DFT results

Task: estimate the ωB97X-D3(BJ) result for the homogeneous gas reaction in which WCl$_5$ and Ga(CH$_3$)$_3$ swap ligands to yield W(CH$_3$)Cl$_4$ and Ga(CH$_3$)$_2$Cl.
Answer: W-C distance (new bond in the first product) 2.07 Å, W-C Mayer bond order (new bond in the first product) 1.13, Hirshfeld charge on the W in the first product 0.53 e, Ga-Cl distance (new bond in the second product) 2.17 Å, Ga-Cl Mayer bond order (new bond in the second product) 1.04 and Hirshfeld charge on the Ga in the second product 0.53 e

Q: What does ωB97X-D3(BJ) give for the exit-channel complex of the gas-phase W(CH$_3$)$_6$ + AlH$_3$ → WH(CH$_3$)$_5$ + AlH$_2$(CH$_3$) ligand exchange (singlet)?
A: The W-C distance (bond that the reaction breaks) is 4.20 Å, the W-C Mayer bond order (bond that the reaction breaks) is 0.00, the Al-H distance (bond that the reaction breaks) is 1.72 Å, the Al-H Mayer bond order (bond that the reaction breaks) is 0.38, the W-H distance (bond that the reaction forms) is 1.83 Å and the W-H Mayer bond order (bond that the reaction forms) is 0.53.

Task: estimate the ωB97X-D3(BJ) result for the homogeneous gas-phase protolytic reaction between WH$_2$(CH$_3$)$_4$ and H$_2$ producing WH$_3$(CH$_3$)$_3$ and CH$_4$.
Answer: W-C distance (reacting bond in the first reactant) 2.10 Å, W-C Mayer bond order (reacting bond in the first reactant) 1.10, Hirshfeld charge on the W in the first reactant 0.54 e, H-H distance (reacting bond in the second reactant) 0.76 Å and H-H Mayer bond order (reacting bond in the second reactant) 1.00